{"compound": "amorphous HfO2 with 6.7 OH/nm²", "system": "reaction O-H* + HfCl4 → O-HfCl3* + HCl at a full inhibitor layer of acetylacetone (enol) (bound by Hacac + OH* → C5H7O2* + H2O; 3.3 per nm²), 10 Pa gas pressure, 1.19 nm² cell", "method": "transition-state theory on optB88-vdW//r²SCAN+rVV10", "remark": "not checked against measurements; from a constrained structure, not a true saddle; one patch of a glass that a learned potential made; the inhibitors move aside, over an unknown barrier; the top may be a constrained point on the way into the layer; with estimated vibrations", "log10 of the net rate per site in s⁻¹, ignoring competing reactions (150 °C)": -4.0, "log10 of the net rate per site in s⁻¹, ignoring competing reactions (250 °C)": -3.5, "log10 of the net rate per site in s⁻¹, ignoring competing reactions (350 °C)": -3.1}
{"compound": "clean Cu(111)", "system": "reaction Ru(EtCp)2 → C14H17Ru* + H* (by C-H scission; Ru(EtCp)2 = bis(ethylcyclopentadienyl)ruthenium) at a full inhibitor layer of isopropanol (bound by iPrOH → C3H7O* + ½ H2; 3.4 per nm²), 10 Pa gas pressure, 1.48 nm² cell", "method": "transition-state theory on optB88-vdW//r²SCAN+rVV10", "remark": "not checked against measurements; the inhibitors move aside, over an unknown barrier; with estimated vibrations", "Arrhenius activation energy of the reaction from the adsorbed state (250 °C) [eV]": 1.93, "log10 of the rate constant of the reaction from the adsorbed state in s⁻¹ (250 °C)": -4.7, "log10 of the reverse rate constant in s⁻¹ (250 °C)": 7.2, "log10 of the reaction probability per collision (250 °C)": -16.4}
{"compound": "bare Ru(0001)", "system": "tricarbonyl(trimethylenemethane)ruthenium adsorbed on a full inhibitor layer of (3-aminopropyl)triethoxysilane (bound by APTES → SiC9H22NO3* + ½ H2; 1.3 per nm²), less one molecule per cell,, 1.57 nm² cell", "method": "transition-state theory on r²SCAN+rVV10", "remark": "not checked against measurements; with estimated vibrations", "Arrhenius activation energy of molecular desorption (250 °C) [eV]": 1.16, "log10 of the prefactor of molecular desorption in s⁻¹ (250 °C)": 18.2, "log10 of the rate constant of molecular desorption in s⁻¹ (150 °C)": 4.3, "log10 of the rate constant of molecular desorption in s⁻¹ (250 °C)": 7.0, "log10 of the rate constant of molecular desorption in s⁻¹ (350 °C)": 8.8}
{"compound": "pristine (100) surface of TiN", "system": "full inhibitor layer of 2,2,6,6-tetramethyl-3,5-heptanedione (enol) (bound by Hthd → C11H19O2* + ½ H2), 1.78 nm² supercell, coverage of 1.7 molecules/nm²", "method": "optB88-vdW//r²SCAN+rVV10", "remark": "r2SCAN+rVV10 missed its lab check on layers' densities and losses", "mean reaction energy per molecule [eV]": -2.70}
{"compound": "bare W(110)", "system": "bis(acetylacetonato)dioxomolybdenum adsorbed on a full inhibitor layer of acetylacetone (enol) (bound by Hacac → C5H7O2* + ½ H2; 2.7 per nm²), less one molecule per cell,, 1.48 nm² cell", "method": "rev-vdW-DF2//r²SCAN+rVV10", "remark": "not checked against measurements", "molecular adsorption energy (negative if bound) [eV]": -4.11}
{"compound": "dried a-SiO2 substrate with strained Si exposed at the surface and free OH at 1.4 groups/nm²", "system": "reaction [C6H5N]H* + Ru(EtCp)2 → [C6H5N]Ru(EtCp)* + EtCpH (Ru(EtCp)2 = bis(ethylcyclopentadienyl)ruthenium) at a full inhibitor layer of aniline (bound by aniline → C6H6N* + H*; 1.4 per nm²), cell footprint 1.45 nm²", "method": "r²SCAN+rVV10", "remark": "not checked against measurements; one patch of a glass that a learned potential made; the slab has a lower form", "transition-state energy (relative to the separated reactants) [eV]": 1.90, "activation barrier (from the adsorbed state) [eV]": 2.87, "reaction energy (from the separated reactants to the adsorbed products) [eV]": 0.90, "reaction energy (from the separated reactants to the separated products) [eV]": 1.90}